Calculated properties

| Formula | Case | Method | Remark | Result |
|---|---|---|---|---|
| W-O bond cleavage of cluster WO2(OH)-OWO2OH (modelling WO3) by aqueous oxalic acid | 3 further explicit waters, etchant at 1 mol/L, a path on which the metal first binds the new group | r2SCAN-D4/SMD//B3LYP-D4 | this method missed its lab check; no saddle was found, so a constrained structure stands in for it; includes the metal's uptake of water; the metal may hold too few waters; forms with a further bridge, which can be much lower, were left out | Gibbs free energy change ΔG on going from the separated reactants to the second TS (W–O bond formation) at 25 °C -15.0 kJ/mol |
| H3PO4-mediated hydrolytic Ge–Ge scission of Ge(GeH3)2(OH)-GeH3, a cluster model for germanium, in water | 3 further explicit waters, etchant at 1 mol/L, direct path with no adduct | r2SCAN-D4/SMD//B3LYP-D4 | this method missed its lab check; in ωB97M-V/SMD it lies below a neighboring minimum, so is no barrier from that side | G_rel of the 2nd TS (3 H transfers, T = 25 °C, zero at isolated reactants) 124.6 kJ/mol |
| the aqueous oxidation of the Si-H bond of Si(SiH3)3-H (a cluster model of silicon) by HO2⁻ | 1 further explicit water, etchant at 1 mol/L, multistep oxidation | ωB97M-V/SMD//B3LYP-D4 | this method missed its lab check; probably too high, as this functional overestimates saddles with a long O-O bond; with so few waters the separated reactants lie too high, so the etchant seems too reactive | Gibbs free energy change from the free reactants to the second transition state (H–O bond forms as the Si–H and O–O bonds break) at 25 °C 85.7 kJ/mol |
| SiH3-SiH3 + F⁻ in water, Si-Si bond cleavage (cluster model of silicon) | 2 further explicit waters, etchant at 1 mol/L, associative path | ωB97M-V/SMD//B3LYP-D4 | this method missed its lab check; no saddle was found, so a constrained structure stands in for it; in ωB97M-V/SMD it lies below a neighboring minimum, so is no barrier from that side | ΔG‡ of TS2 (Si–Si scission, 25 °C) measured from the separated reactants 63.9 kJ/mol |